AM05 gives Be4Te3Se (space group Amm2) (+3% biaxial strain in the (010) plane) an energy relative to the unstrained cell of 11.75 meV/atom and a mean in-plane stress, positive in tension of 2.808 GPa.

DFT (PBEsol) predicts that ZnNiP (space group I4/mmm) has a density of states within about 0.2 eV of the Fermi level of 0.239 states/eV per atom, a shear modulus (Hill average) of 61.62 GPa, a Young's modulus (Hill average) of 161.8 GPa, an elastic constant C11 of 223.2 GPa, an elastic constant C12 of 86.75 GPa and an elastic constant C13 of 99.06 GPa.

SOGGA11 predicts that In$_2$SiSTe$_2$ (space group P3m1) (remark: doubtful: it relaxed to a cell whose proportions differ from the given one's by over 8%) has a density of states within about 0.2 eV of the Fermi level of 0.440 states/eV per atom.

HSE06 hybrid DFT gives FeB$_2$ (space group Pnma) (15 GPa) a calculated band gap of 1.2 eV.

DFT (PBEsol) gives MnFeCoSn (space group Pmmm) a bulk modulus of 166 GPa.

PET-OMat-S (machine-learned potential) predicts that LuPdAs (space group Pnma) has a formation energy of -1.1 eV per atom.

PET-OMat-S (machine-learned potential) gives In3Al2As5 (space group I-4m2) a mean lattice thermal conductivity at 300 K of 12.92 W/(m K), a lattice thermal conductivity across the c axis at 300 K of 15.28 W/(m K) and a mean lattice thermal conductivity at 300 K with a single isotope of each element of 12.93 W/(m K).

TASK predicts that zeta′-Au$_5$Sn has a density of states within about 0.2 eV of the Fermi level of 0.253 states/eV per atom.